{"compound": "bcc Ta", "system": "Mg_{Ta} center, 1-in-32 replacement", "method": "DFT (PBEsol)", "substitution energy [eV]": 1.2}
{"compound": "La5Pt2Sn", "space_group": "Fmmm", "system": "Sr substituting for La (3-fold site), 1 in 20", "method": "hybrid DFT (HSE06)", "remark": "doubtful: it includes the strain energy of another functional's geometry", "substitution energy [eV]": 0.5}
{"compound": "orthorhombic AgAlO2", "space_group": "Pna21", "system": "Co_{Ag} center, 1-in-8 replacement", "method": "DFT (PBEsol)", "substitution energy [eV]": 0.9}
{"compound": "Cd3Zn4Te7", "space_group": "P1", "system": "As substituting for Te (site 3 of 7), 1 in 14", "method": "DFT (PBEsol)", "substitution energy [eV]": 1.2}
{"compound": "monoclinic La6AgGa", "space_group": "C2/m", "system": "Pt_{Ag} center, 1-in-4 replacement", "method": "OFR2", "remark": "doubtful: it includes the strain energy of another functional's geometry", "substitution energy [eV]": -1.7}
{"compound": "InFeB2O6", "space_group": "R-3", "system": "Mg substituting for In, 1 in 7", "method": "DFT (PBEsol)", "remark": "not the ground state", "substitution energy [eV]": -1.3}
{"compound": "tetragonal ZrAuAl2", "space_group": "P4/mmm", "system": "Hg_{Al} center, 1-in-16 replacement", "method": "WC", "remark": "doubtful: it includes the strain energy of another functional's geometry", "substitution energy [eV]": 0.4}
{"compound": "rhombohedral La6Rh2CoPt", "space_group": "R3", "system": "Ag_{Rh} center (next to 1 Co and 6 La), 1-in-8 replacement", "method": "DFT (PBEsol)", "substitution energy [eV]": 1.4}
{"compound": "monoclinic Ba2In2O5", "space_group": "C2/c", "system": "Pb_{In} center, 1-in-8 replacement", "method": "r2SCAN+rVV10", "substitution energy [eV]": 2.0}
{"compound": "triclinic CdHgSe2", "space_group": "P1", "system": "Al_{Hg} center (site 1 of 2), 1-in-8 replacement", "method": "TM", "remark": "doubtful: it includes the strain energy of another functional's geometry", "substitution energy [eV]": -1.0}
{"compound": "tetragonal Ca2Ni3AlSi4", "space_group": "P-4m2", "system": "Hg_{Al} center, 1-in-4 replacement", "method": "DFT (r2SCAN)", "substitution energy [eV]": 1.2}
{"compound": "TiO2(B)", "space_group": "C2/m", "system": "Pd substituting for Ti (5-fold site), 1 in 12", "method": "DFT (r2SCAN)", "substitution energy [eV]": 9.5}
{"compound": "tetragonal Pt2CuAl3", "space_group": "P-4m2", "system": "Pb_{Al} center (next to 4 Pt), 1-in-12 replacement", "method": "DFT (PBEsol)", "substitution energy [eV]": 1.9}
{"compound": "2H beta-GaSe", "system": "Fe_{Ga} center, 1-in-16 replacement", "method": "PET-OMat-S+D3(BJ) (machine-learned potential)", "substitution energy [eV]": 1.8}
{"compound": "nevskite (BiSe)", "system": "Cd_{Bi} center (site 2 of 3), 1-in-18 replacement", "method": "MACE-MPA-0+D3(BJ) (machine-learned potential)", "substitution energy [eV]": -0.1}
{"compound": "triclinic In3Ga3P2As4", "space_group": "P1", "system": "Se_{As} center (site 3 of 4), 1-in-8 replacement", "method": "hybrid DFT (HSE06)", "remark": "doubtful: it includes the strain energy of another functional's geometry", "substitution energy [eV]": 0.4}
{"compound": "Hf3Ge2", "space_group": "P4/mbm", "system": "Cr substituting for Ge, 1 in 12", "method": "hybrid DFT (HSE06)", "remark": "doubtful: it includes the strain energy of another functional's geometry", "substitution energy [eV]": 4.1}
{"compound": "Mo2IrCo", "space_group": "P4/mmm", "system": "Mn substituting for Co, 1 in 8", "method": "BEEF-vdW", "remark": "doubtful: it includes the strain energy of another functional's geometry", "substitution energy [eV]": 0.2}
{"compound": "In4AlP3Sb2", "space_group": "I-4m2", "system": "Ga substituting for In (next to 4 P), 1 in 12", "method": "r2SCAN+rVV10", "substitution energy [eV]": -0.1}
{"compound": "orthorhombic Ca2PtPdSn4", "space_group": "Amm2", "system": "Au_{Pd} center, 1-in-4 replacement", "method": "DFT (r2SCAN)", "substitution energy [eV]": 0.8}
{"compound": "cubic double perovskite Sr2AlNbO6", "system": "Ir_{Al} center, 1-in-4 replacement", "method": "DFT (r2SCAN)", "remark": "doubtful", "substitution energy [eV]": 6.9}
{"compound": "rhombohedral PtNi3GeSi3", "space_group": "R3", "system": "As_{Ge} center, 1-in-4 replacement", "method": "rev-vdW-DF2", "remark": "doubtful: it includes the strain energy of another functional's geometry", "substitution energy [eV]": 0.2}
{"compound": "orthorhombic RuB2", "space_group": "Pmmn", "system": "Ca_{Ru} center, 1-in-8 replacement", "method": "PET-OMAD-S (machine-learned potential)", "substitution energy [eV]": 4.3}
{"compound": "trigonal Pd3Ni3GeSi2", "space_group": "P31m", "system": "Ga_{Si} center, 1-in-6 replacement", "method": "DFT (r2SCAN)", "remark": "doubtful: it includes the strain energy of another functional's geometry", "substitution energy [eV]": 0.2}